Crystal	Space group	Theory	Calculated band-gap energy [eV]	measured
ilmenite-type ZnTiO3	R-3	DFT-HSE06	4.77	band gap = 3.1 eV